DFT results

We ran rev-vdW-DF2 on CCHOH adsorbed on the Ir (111) facet and found that its net Bader charge on the adsorbate is -0.21 e, its work function change on adsorption (one adsorbate per 1.03 nm²) is -0.28 eV and its highest harmonic wavenumber of the adsorbate is 3406 cm-1.
When NH2 adsorbed on ethylbenzene-precovered Ru(0001) (1.3 PhEt/nm²) (1.59 nm² cell, PhEt: ethylbenzene) is calculated with rev-vdW-DF2, the net Bader charge on the adsorbate is -0.36 e, the work function change on adsorption is -0.19 eV and the highest harmonic wavenumber of the adsorbate is 3406 cm-1.
We ran r2SCAN+rVV10 on atomic Cl adsorbed on amorphous SiO2 with 4.1 OH per nm² (coverage 0.69 per nm²) (remark: one small patch, and a learned potential made the glass; the surface is metastable, as it has a lower form) and found that its net Bader charge on the adsorbate is -0.18 e, its vacuum level shift on adsorption is 0.09 eV and its magnitude of the adsorbate's Hirshfeld spin moment is 0.72 μB.
When MoO2Br2 adsorbed on Mo(110) precovered with 5.3 Br per nm² (1.12 nm² cell) is calculated with rev-vdW-DF2 (remark: the layer rearranges into a higher form than its reference, and a lower one may exist), the net Bader charge on the adsorbate is -2.24 e, the work function change on adsorption is 0.19 eV and the highest harmonic wavenumber of the adsorbate is 536 cm-1.
We ran rev-vdW-DF2 on CH3NC(CH3)NC adsorbed on the Rh (111) facet and found that its net Bader charge on the adsorbate is -0.38 e, its work function change on adsorption (one adsorbate per 1.01 nm²) is -0.93 eV and its highest harmonic wavenumber of the adsorbate is 3069 cm-1.
When SiH3 adsorbed on Si(100)-(2×1), with one OH and one H on each dimer, and every OH on the same side of the row (coverage 0.85 per nm², intact) is calculated with r2SCAN+rVV10 (remark: at best metastable, as a reacted form is lower in r2SCAN+rVV10; a bond of the surface opens), the net Bader charge on the adsorbate is -0.04 e, the vacuum level shift on adsorption is 0.04 eV and the magnitude of the adsorbate's Hirshfeld spin moment is 0.10 μB.